Simulation summary

formula	case	method	remark	result
freestanding anatase (I41/amd) TiO2 (110) slab with 12 cation layers	25 Å² surface cell, 1 HF added to each of the top and bottom faces	LDA on r2SCAN+rVV10 geometries	not checked against measurements	surface energy (mean of both faces, relative to the crystal and free HF at 0 K) 0.01 J m⁻²; E_ads per HF on the clean slab (negative if exothermic) -2.240 eV
slab model of the orthorhombic Pca21 HfO2 (111) surface (free-standing, 6 cation layers)	spontaneous polarization along c, positive termination takes up 1 OH⁻ and negative termination 1 H⁺, both per 45 Å²	PBEsol on r2SCAN+rVV10 geometries	not checked against measurements	surface energy (mean of both faces, relative to the crystal and free H2O at 0 K) 1.00 J m⁻²; ΔE vs. bulk m-phase (P21/c) and free H2O at 0 K 293.3 meV per cation; ΔE_bulk of the parent phase relative to the m-phase (P21/c) 60.0 meV per cation; ΔE per surface charge pair added by H2O uptake, vs. the bare slab (negative if favorable) -2.579 eV
antipolar o-ZrO2 (211) film (Pbca, freestanding, 5 cation layers thick)	O exchanged for NH on both surfaces at 4 per 91 Å² each, indexed to lattice parameters 10.1, 5.3 and 5.1 Å	r2SCAN on r2SCAN+rVV10 geometries	not checked against measurements	surface energy (mean of both faces, relative to the crystal and free NH3 and H2O at 0 K) 2.02 J m⁻²; total energy referenced to the monoclinic (P21/c) bulk crystal and isolated NH3 and H2O at T = 0 K 614.3 meV per cation; ΔE_bulk of the parent phase relative to the m-phase (P21/c) 39.8 meV per cation; E(products) − E(reactants) per O replaced by NH when the bare slab reacts with NH3 and liberates H2O 1.105 eV